Computed values

a-HfO$_{2}$ slab with 6.7 surface OH per nm², reaction OH* + BuSH → SBu* + H2O (BuSH = butanethiol), 1.19 nm² cell | r2SCAN+rVV10 (remark: one patch of a glass that a learned potential made) | Bader charge of the reacting Hf atom at the transition state 2.70 e | Bader charge of the reacting H atom at the transition state 0.40 e
clean TiN(100) surface, reaction [C7H8N]* + Ru(tmm)(CO)3 → [C7H8N]Ru(tmm)(CO)2* + CO (Ru(tmm)(CO)3 = tricarbonyl(trimethylenemethane)ruthenium) at a full inhibitor layer of p-toluidine (bound by toluidine → C7H8N* + ½ H2; 5.6 per nm²), less one molecule per cell,, 1.78 nm² cell | r2SCAN+rVV10 (remark: not checked against measurements; from a constrained structure, not a true saddle) | transition-state energy (relative to the separated reactants) 8.75 eV
amorphous SiO$_{2}$ with 4.1 OH per nm², carrying the product of O-H* + WCl$_{5}$ → O-WCl$_{4}$* + HCl, reaction WCl4* + H2 → WHCl3* + HCl, 1.45 nm² cell, gas at 10 Pa | transition-state theory on optB88-vdW//r2SCAN+rVV10 (remark: not checked against measurements; one patch of a glass that a learned potential made; the precursor's own reaction is doubtful; the saddle may be that of another motion; the slab has a lower form) | Arrhenius activation energy of the reaction from the adsorbed state (250 °C) 0.96 eV | log10 of the rate constant of the reaction from the adsorbed state in s⁻¹ (250 °C) 2.2 | log10 of the reverse rate constant in s⁻¹ (250 °C) 13.0 | log10 of the reaction probability per collision (250 °C) -12.5